a calculation of effective masses (r²SCAN on HSE06's structure, without spin-orbit coupling) predicts that Li8GeO6 (R-3, rhombohedral) has a mean hole effective mass m_h* of 4.22 m0, a m*_DOS,e of 0.67 m0, an electron effective mass in the lightest direction of 0.60 m0, a heaviest principal electron mass of 0.73 m0, an energy separation to the next conduction band at the CBM of 3.34 eV and a hole density-of-states effective mass of 12.25 m0.
r2SCAN predicts that GeSi4Te2 (R-3m, rhombohedral) has a V/N of 24 Å³/atom.
r2SCAN predicts that Cs2Sn2O3 (R-3m, rhombohedral) has an electron effective mass in the lightest direction of 0.39 m0, a heaviest principal electron mass of 0.63 m0, a m*_DOS,e of 0.73 m0, an energy separation to the next conduction band at the CBM of 0.00 eV, a minimum energy separation to the next conduction band for states near the CBM of 0.00 eV and a smallest principal effective mass of holes of 0.29 m0.
PBE gives SrPt2Ge2 (I4/mmm, tetragonal) (wavelength: 633, thickness: 10) a smallest eigenvalue of the plasma frequency tensor of 4.88 eV, a reflectivity R(λ = 633 nm) of 52 %, a Q_LSP (−ε′/ε″) at 633 nm of 0.18, a CIE 1976 lightness (L*) of 70, an a* (redness/greenness) of 10 and a colour coordinate b* of 6.